Computed values

InScZnO4 in R3m, (11-20) surface, 5.1 Å film; PBEsol; electron affinity: 3.6 eV
SiO2, (001) film, about 9 Å thick, with Se for the outermost O; RPBE+D3; electron affinity: 3.9 eV
Sc2AlN3 (001) in I4/mmm, thickness t = 13.1 Å; r2SCAN; electron affinity: 2.7 eV
SrInAl2Sb (11-20) in P3m1, thickness t = 4.5 Å; PBEsol; electron affinity: 3.5 eV
GeSiN2O in P21, (001) surface, 4.8 Å film; r²SCAN+D3(BJ)-ATM; electron affinity: 3.8 eV
PbF2, (001)-oriented film, roughly 8 Å in thickness, outermost Pb sites occupied by Sn; PBEsol; electron affinity: 2.6 eV
3R-MoS2 in R3m, sheet, 3 layers; HSE06@PBE (remark: doubtful); electron affinity: 3.8 eV [experimental value: MoS2 (P63/mmc): electron affinity = 4 eV]
ZrTiO4 in I41/a, (001) surface, 10.4 Å film; PBEsol; electron affinity: 4.3 eV
InAs, (110)-oriented film, roughly 9 Å in thickness, outermost As sites occupied by P; PBE+D3(BJ); electron affinity: 4.2 eV
Al2GaP2As (11-20) in P3m1, thickness t = 7.8 Å; PBEsol+D3(BJ); electron affinity: 4.2 eV
tetragonal HfO2 (100), thickness t = 10.8 Å; HSE06 (remark: doubtful: the cells may differ in a second way, such as a distortion that only some of them made, so their differences needn't come from the stated change); electron affinity: 1.5 eV [experimental value: HfO2 (phase not stated): electron affinity = 2.7 eV]
InN in F-43m, (110) surface, 8.8 Å film; PBEsol; electron affinity: 4.8 eV [experimental value: InN (P63mc): electron affinity = 5.8 eV (approximate)]
beta-Si3N4 (0001), thickness t = 4.4 Å; r2SCAN; electron affinity: 4.4 eV [experimental value: Si3N4 (amorphous): electron affinity = 2.1 eV]
wurtzite AlN in P63mc, (10-10) surface, 8.1 Å film; r2SCAN; electron affinity: 2.7 eV [experimental value: AlN (P63mc): electron affinity = 1.9 eV]
IrSi (001) in P2_13, thickness t = 4.7 Å; r2SCAN; electron affinity: 4.7 eV
wurtzite GaP in P63mc, (11-20) surface, 9.6 Å film; HSE06@PBE; electron affinity: 3.6 eV [experimental value: GaP (zincblende, F-43m): electron affinity = 3.65 eV (300 K)]
Bi2Te3 in R-3m, 2D slab, 2-layer slab; PBE; electron affinity: 4.4 eV [experimental value: Bi2Te3 (R-3m): electron affinity = 5.2 eV]
GaAlInP3 in P3m1, (11-20) surface, 9.9 Å film; PBE; electron affinity: 4.3 eV
InGaSb2 (11-20) in P3m1, thickness t = 9.1 Å; PBE; electron affinity: 3.8 eV
ScAlN2 (110) in P4/mmm, thickness t = 12.9 Å; r2SCAN; electron affinity: 2.1 eV
KYF4 (11-20) in R-3m, thickness t = 4.0 Å; PBE0; electron affinity: 0.7 eV
tetragonal rutile SnO2 (001), thickness t = 4.8 Å; PBEsol; electron affinity: 5.7 eV [experimental value: SnO2 (P42/mnm): electron affinity = 4.3 eV]
Cd2ZnSTe2 (11-20) in P3m1, thickness t = 4.3 Å; PBE; electron affinity: 3.2 eV
In3PAsSb (11-20) in P3m1, thickness t = 8.7 Å; HSE03; electron affinity: 3.8 eV
NaLaTe2 in R-3m, (10-10) surface, 5.3 Å film; PBEsol; electron affinity: 4.0 eV
cubic LaH3 (110), thickness t = 11.8 Å; LDA; electron affinity: 2.2 eV
Ga2SeS in P3m1, sheet, 2 layers; HSE06@PBE (remark: doubtful); electron affinity: 3.4 eV
Cu2Bi2Al2S3Cl8 in P6_3/m, 2D slab, 1-layer slab; HSE06; electron affinity: 4.6 eV
Y2GeI2 in R-3m, 2D slab, 3-layer slab; LDA; electron affinity: 4.7 eV
LaCuOSe in P4/nmm, (100) surface, 8.0 Å film; PBEsol; electron affinity: 2.3 eV
rock-salt CsCl (001), thickness t = 3.4 Å; PBE+D3(BJ); electron affinity: 0.9 eV
HfZrO4 (010) in Pmmn, thickness t = 3.5 Å; PBE; electron affinity: 2.2 eV